First-principles data

intermetallic CoCu (P63/mmc), +0.5% biaxial strain in the (0001) plane / MEAM (force field) / atomic volume: 11.7 Å^3/atom
hafnium titanate (Pmn21), +3.38% shear strain between [001] and [010] / PBE (remark: doubtful) / hole effective mass m_h* harmonically averaged over directions: 4.393 m_0
PtCoNi2B2 (platinum cobalt nickel boride) (Fmm2) / PBEsol / E_form: -0.25 eV per atom
Ti2N2O (Cmc21), +0.75% biaxial strain in the (010) plane / GLLB-SC (remark: doubtful: the k-points may have missed a band edge, or a crossing of bands) / CBM effective mass: 1.08 m_0